{"formula": "Hf3N", "sg": "P6322", "xc": "HSE12", "calculated band gap [eV]": 0.00}
{"formula": "Ba2Mg2ScBi4", "sg": "#12", "xc": "HSE06 hybrid DFT", "calculated band gap [eV]": 0.00}
{"formula": "VGe2O6", "sg": "#15", "case": "(0 0 1) surface, 5.2 Å thick", "xc": "HSE06 hybrid DFT", "calculated band gap [eV]": 0.86}
{"formula": "MgPb4S4Se", "sg": "#44", "case": "(1 0 0) surface, 6.1 Å thick", "xc": "DFT (PBEsol)", "calculated band gap [eV]": 0.00}
{"formula": "Al3P2Sb", "sg": "#44", "case": "(0 1 0) surface, 12.1 Å thick", "xc": "optB86b-vdW", "calculated band gap [eV]": 0.38}
{"formula": "In2GaN3", "sg": "P-3m1", "case": "(10-10) surface, 8.3 Å film", "xc": "TASK", "calculated band gap [eV]": 0.00}
{"formula": "Co3PtNi2", "sg": "#156", "case": "(11-20) surface, 5.1 Å thick", "xc": "HSE06 hybrid DFT", "calculated band gap [eV]": 0.00}
{"formula": "Al3BN2P2", "sg": "#156", "case": "(11-20) surface, 8.2 Å thick", "xc": "HSE06 hybrid DFT", "calculated band gap [eV]": 1.97}